hexagonal CaSrAs2 [P-62m] was studied in r²SCAN+rVV10, where its plasma frequency equals 0.27 eV, its square root of the mean-square Fermi velocity equals 2.42 ×10⁵ m/s, its minimum plasma frequency equals 0.14 eV, its maximum plasma frequency equals 0.42 eV and its ρλ product along the best axis equals 914 ×10⁻¹⁶ Ω m².

Within r²SCAN, monoclinic MnZnN [Cm] is found to have a plasma frequency of 3.23 eV, a square root of the mean-square Fermi velocity of 3.56 ×10⁵ m/s, a bulk resistivity × electron mean free path of 17.8 ×10⁻¹⁶ Ω m², a minimum plasma frequency of 2.02 eV, a maximum plasma frequency of 3.78 eV and a ρλ product along the best axis of 13.4 ×10⁻¹⁶ Ω m².

Within r²SCAN, orthorhombic Cu3Mg2 [Cmce] is found to have a plasma frequency of 6.69 eV, a square root of the mean-square Fermi velocity of 8.58 ×10⁵ m/s, a bulk resistivity × electron mean free path of 9.93 ×10⁻¹⁶ Ω m², a minimum plasma frequency of 5.74 eV, a maximum plasma frequency of 7.75 eV and a ρλ product along the best axis of 7.83 ×10⁻¹⁶ Ω m².

orthorhombic BiSn3V12 [Pmmm] was studied in r²SCAN, where its plasma frequency equals 1.47 eV, its square root of the mean-square Fermi velocity equals 1.30 ×10⁵ m/s, its bulk resistivity × electron mean free path equals 31.6 ×10⁻¹⁶ Ω m², its minimum plasma frequency equals 1.41 eV, its maximum plasma frequency equals 1.55 eV and its ρλ product along the best axis equals 29.0 ×10⁻¹⁶ Ω m².

monoclinic InAuPt4 [P2_1/m] was studied in r²SCAN, where its plasma frequency equals 5.04 eV, its square root of the mean-square Fermi velocity equals 5.18 ×10⁵ m/s, its bulk resistivity × electron mean free path equals 10.7 ×10⁻¹⁶ Ω m², its minimum plasma frequency equals 4.51 eV, its maximum plasma frequency equals 5.46 eV and its ρλ product along the best axis equals 9.07 ×10⁻¹⁶ Ω m².

Within r²SCAN, trigonal CuNi3Co2 [P-3m1] is found to have a plasma frequency of 6.10 eV, a square root of the mean-square Fermi velocity of 4.24 ×10⁵ m/s, a bulk resistivity × electron mean free path of 8.00 ×10⁻¹⁶ Ω m², a minimum plasma frequency of 5.75 eV, a maximum plasma frequency of 6.27 eV and a ρλ product along the best axis of 7.36 ×10⁻¹⁶ Ω m².

monoclinic IrBr3Cl [Cc] was studied in r²SCAN+rVV10, where its plasma frequency equals 0.45 eV, its square root of the mean-square Fermi velocity equals 0.80 ×10⁵ m/s, its bulk resistivity × electron mean free path equals 236 ×10⁻¹⁶ Ω m², its minimum plasma frequency equals 0.36 eV, its maximum plasma frequency equals 0.55 eV and its ρλ product along the best axis equals 197 ×10⁻¹⁶ Ω m².

Within r²SCAN, tetragonal Pd9TiLa2 [P4/mmm] is found to have a plasma frequency of 3.60 eV, a square root of the mean-square Fermi velocity of 5.68 ×10⁵ m/s, a bulk resistivity × electron mean free path of 23.9 ×10⁻¹⁶ Ω m², a minimum plasma frequency of 3.52 eV, a maximum plasma frequency of 3.76 eV and a ρλ product along the best axis of 22.7 ×10⁻¹⁶ Ω m².

Within r²SCAN, rhombohedral Pd2Ca3 [R-3] is found to have a plasma frequency of 2.62 eV, a square root of the mean-square Fermi velocity of 4.27 ×10⁵ m/s, a bulk resistivity × electron mean free path of 32.9 ×10⁻¹⁶ Ω m², a minimum plasma frequency of 2.40 eV, a maximum plasma frequency of 3.03 eV and a ρλ product along the best axis of 27.1 ×10⁻¹⁶ Ω m².

cubic Al7Ag16Y6 [Fm-3m] was studied in r²SCAN, where its plasma frequency equals 2.00 eV, its square root of the mean-square Fermi velocity equals 2.77 ×10⁵ m/s and its bulk resistivity × electron mean free path equals 37.9 ×10⁻¹⁶ Ω m².

Within r²SCAN, orthorhombic In4IrSr [Cmcm] is found to have a plasma frequency of 4.30 eV, a square root of the mean-square Fermi velocity of 6.37 ×10⁵ m/s, a bulk resistivity × electron mean free path of 18.0 ×10⁻¹⁶ Ω m², a minimum plasma frequency of 3.62 eV, a maximum plasma frequency of 5.28 eV and a ρλ product along the best axis of 11.9 ×10⁻¹⁶ Ω m².

Within r²SCAN, orthorhombic ZnAu6Ag5 [Cmmm] is found to have a plasma frequency of 7.67 eV, a square root of the mean-square Fermi velocity of 11.9 ×10⁵ m/s, a bulk resistivity × electron mean free path of 10.6 ×10⁻¹⁶ Ω m², a minimum plasma frequency of 7.59 eV, a maximum plasma frequency of 7.71 eV and a ρλ product along the best axis of 10.4 ×10⁻¹⁶ Ω m².

Within r²SCAN+rVV10, orthorhombic Bi2Pu [Cmcm] is found to have a plasma frequency of 3.12 eV, a square root of the mean-square Fermi velocity of 3.57 ×10⁵ m/s, a bulk resistivity × electron mean free path of 22.1 ×10⁻¹⁶ Ω m², a minimum plasma frequency of 1.18 eV, a maximum plasma frequency of 3.94 eV and a ρλ product along the best axis of 13.9 ×10⁻¹⁶ Ω m².

Within r²SCAN+rVV10, orthorhombic Y3As2 [Pnma] is found to have a plasma frequency of 1.36 eV, a square root of the mean-square Fermi velocity of 2.08 ×10⁵ m/s, a bulk resistivity × electron mean free path of 58.6 ×10⁻¹⁶ Ω m², a minimum plasma frequency of 1.04 eV, a maximum plasma frequency of 1.83 eV and a ρλ product along the best axis of 34.7 ×10⁻¹⁶ Ω m².

Within r²SCAN, cubic Zr3ScO [Pm-3m] is found to have a plasma frequency of 4.20 eV, a square root of the mean-square Fermi velocity of 3.54 ×10⁵ m/s and a bulk resistivity × electron mean free path of 10.4 ×10⁻¹⁶ Ω m².

tetragonal PdWTi2 [P4/mmm] was studied in r²SCAN, where its plasma frequency equals 4.61 eV, its square root of the mean-square Fermi velocity equals 4.51 ×10⁵ m/s, its bulk resistivity × electron mean free path equals 11.1 ×10⁻¹⁶ Ω m², its minimum plasma frequency equals 3.38 eV, its maximum plasma frequency equals 5.12 eV and its ρλ product along the best axis equals 9.01 ×10⁻¹⁶ Ω m².

rhombohedral Mg9La2Ca [R-3m] was studied in r²SCAN, where its plasma frequency equals 3.01 eV, its square root of the mean-square Fermi velocity equals 3.61 ×10⁵ m/s, its bulk resistivity × electron mean free path equals 21.1 ×10⁻¹⁶ Ω m², its minimum plasma frequency equals 2.96 eV, its maximum plasma frequency equals 3.04 eV and its ρλ product along the best axis equals 20.6 ×10⁻¹⁶ Ω m².

Within r²SCAN, monoclinic Rh2Ni6Mn [C2/m] is found to have a plasma frequency of 4.23 eV, a square root of the mean-square Fermi velocity of 2.84 ×10⁵ m/s, a bulk resistivity × electron mean free path of 10.4 ×10⁻¹⁶ Ω m², a minimum plasma frequency of 3.76 eV, a maximum plasma frequency of 4.47 eV and a ρλ product along the best axis of 9.24 ×10⁻¹⁶ Ω m².

Within r²SCAN, tetragonal Pd2CeSi2 [I4/mmm] is found to have a plasma frequency of 3.71 eV, a square root of the mean-square Fermi velocity of 3.84 ×10⁵ m/s, a bulk resistivity × electron mean free path of 15.2 ×10⁻¹⁶ Ω m², a minimum plasma frequency of 3.43 eV, a maximum plasma frequency of 4.22 eV and a ρλ product along the best axis of 11.5 ×10⁻¹⁶ Ω m².

Within r²SCAN, tetragonal Ga2Mn6N [P4/mmm] is found to have a plasma frequency of 3.93 eV, a square root of the mean-square Fermi velocity of 3.63 ×10⁵ m/s, a bulk resistivity × electron mean free path of 12.8 ×10⁻¹⁶ Ω m², a minimum plasma frequency of 3.53 eV, a maximum plasma frequency of 4.12 eV and a ρλ product along the best axis of 11.9 ×10⁻¹⁶ Ω m².

monoclinic ZnAg11Sr [C2/m] was studied in r²SCAN, where its plasma frequency equals 5.89 eV, its square root of the mean-square Fermi velocity equals 9.19 ×10⁵ m/s, its bulk resistivity × electron mean free path equals 13.8 ×10⁻¹⁶ Ω m², its minimum plasma frequency equals 5.19 eV, its maximum plasma frequency equals 6.32 eV and its ρλ product along the best axis equals 12.4 ×10⁻¹⁶ Ω m².

Within r²SCAN+rVV10, monoclinic Cu2BiSe3 [Cc] is found to have a plasma frequency of 2.41 eV, a square root of the mean-square Fermi velocity of 2.83 ×10⁵ m/s, a bulk resistivity × electron mean free path of 26.2 ×10⁻¹⁶ Ω m², a minimum plasma frequency of 2.29 eV, a maximum plasma frequency of 2.64 eV and a ρλ product along the best axis of 23.3 ×10⁻¹⁶ Ω m².

monoclinic Ru2Ca3Ge4 [C2/m] was studied in r²SCAN, where its plasma frequency equals 2.79 eV, its square root of the mean-square Fermi velocity equals 3.79 ×10⁵ m/s, its bulk resistivity × electron mean free path equals 25.4 ×10⁻¹⁶ Ω m², its minimum plasma frequency equals 1.80 eV, its maximum plasma frequency equals 3.40 eV and its ρλ product along the best axis equals 17.8 ×10⁻¹⁶ Ω m².

Within r²SCAN+U, triclinic GaCu2SrF8 [P-1] is found to have a plasma frequency of 0.71 eV, a square root of the mean-square Fermi velocity of 0.73 ×10⁵ m/s, a bulk resistivity × electron mean free path of 74.9 ×10⁻¹⁶ Ω m², a minimum plasma frequency of 0.24 eV, a maximum plasma frequency of 0.95 eV and a ρλ product along the best axis of 45.2 ×10⁻¹⁶ Ω m².